DFT results

BEEF-vdW gives ordered Mo₀.₃₇₅W₀.₆₂₅ (I-4m2) (lattice parameters set to Nb₃W₅ values) a theoretical VBM–CBM gap of 0.0 eV.
PET-MAD-S 1.6 (machine-learned potential) predicts that CsRbLi₄F₆ (Cmmm) has a G_H of 21.85 GPa, an E_VRH of 57.24 GPa, a ν_H of 0.310, an aggregate compressional wave velocity V_P of 4.516 km/s, a polycrystalline shear wave velocity of 2.371 km/s and a Debye temperature Θ_D from the average sound velocity of 337.3 K.
PBEsol predicts that C15 Cr₂Zr (Fd-3m) has a formation energy per atom of 0.0 eV/atom.
PBEsol predicts that SrTi₂Pt₂ (I4/mmm) has an intrinsic resistivity at 300 K of 21 uOhm cm.
r²SCAN+D3(BJ) predicts that RhSn₂ (I4/mcm) (+1% (001) biaxial strain) has a density of states within about 0.2 eV of the Fermi energy of 0.365 states/eV per atom, an E(ε) − E(0) of 2.828 meV/atom and an average in-plane stress (tensile positive) of 2.459 GPa.
HSE06 predicts that PtTe2 (P-3m1) (-0.8% biaxial strain in the (0001) plane) (remark: without LO-TO splitting) has a highest phonon wavenumber at q = 0 (without LO–TO splitting) of 180 1/cm.
PBEsol gives TaWC (Cm) a density of states within about 0.2 eV of the Fermi energy of 0.364 states/eV per atom.
MS-PBEl gives Ta2WO8 (Cm) a reciprocal of the direction-averaged inverse hole effective mass of 2.540 m0.
BLYP predicts that Ir₂CoNi (C2/m) (+1.5% [100] uniaxial strain, lateral dimensions fixed) has a density of states within about 0.2 eV of the Fermi energy of 1.403 states/eV per atom, an avg. Fermi velocity v_F of 3.286 10⁵ m/s, an electron spin polarization in an energy window around E_F of -13.75 % and a largest on-site spin moment of 1.618 μB.
rev-vdW-DF2 gives Cu₃Sc₃SeS₅ (P31m) (remark: doubtful: it includes the strain energy of another functional's geometry) a formation energy per atom of -1.2 eV/atom.
PBEsol predicts that RhTeS₂ (C2/m) has a lowest Γ-point phonon frequency excluding acoustic modes (imaginary reported as negative) of 62.53 1/cm.
PBEsol gives BaBe₂As₂ (I4/mmm) a lowest Γ-point phonon frequency excluding acoustic modes (imaginary reported as negative) of 85.17 1/cm.
r²SCAN+SOC gives HfPdCuSi₂ (I-4m2) a volume per atom of 15 Å³ per atom.
PBEsol gives CoNiZnGe (I-4m2) a length of lattice vector a of 3.806 Å, a c-axis lattice parameter of 6.373 Å, a mass per unit volume of 9.199 g/cm^3 and a mean nearest-neighbour (NN) spacing of 2.482 Å.
optB88-vdW gives Ba₂NF (R-3m) a theoretical VBM–CBM gap of 1.0 eV.
PBEsol predicts that Sn₃Se₄ (Pbam) has a lowest Γ-point phonon frequency excluding acoustic modes (imaginary reported as negative) of 21.85 1/cm.